Calculated properties

chalcopyrite CuGaSe2 [I-42d, no. 122], P = 6 GPa by GGA-PBEsol -> lowest optical phonon at the zone centre (negative if imaginary) 49.60 cm⁻¹
CO4Sn [P21, no. 4] by LDA (remark: doubtful) -> hole mass (harmonic mean over directions) 4.118 m_e